Calculated properties

We ran r2SCAN+rVV10 on the reaction Al-N + H2 → Al-H + H-N of one molecule with one Al-N bond in amorphous Al3O3N (at one 1.93 Å bond picked for a low product, with the attacked Al bonded to 2 O and 2 N, and the leaving N to 4 Al at angles of 100°, 107° and 107° to the bond) (remark: not checked against measurements; a learned potential made the glass; other bonds change too; the search is unsure in glasses with a metal) and found that its energy of the molecule beside the bond before it reacts (relative to the free gas and the empty glass) is 1.30 eV. We ran PBE0-D3(BJ) on r2SCAN+rVV10 geometries on the reaction Si-Si + HCl → Si-Cl + H-Si of one molecule with one Si-Si bond in amorphous SiOₓ with x = 1.5 (modelled as Si44O66) (at one 2.31 Å bond picked as typical, with the attacked Si bonded to 1 O and 3 Si, and the leaving Si to 3 O and 1 Si at angles of 105°, 111° and 116° to the bond) (remark: not checked against measurements; the glass is a bond-switching model) and found that its energy of the molecule beside the bond before it reacts (relative to the free gas and the empty glass) is -0.28 eV.